With WC, we obtain for BeZnTeS (Pm) (remark: doubtful: it includes the strain energy of another functional's geometry) a formation energy referenced to the Pmn21 phases of BeZnTe2 and BeZnS2 of 78.93 meV/atom.

With r²SCAN+SOC, we obtain for Be2Zn2Te3S (Pm) a formation energy referenced to the Pmn21 phases of BeZnTe2 and BeZnS2 of 60.28 meV/atom.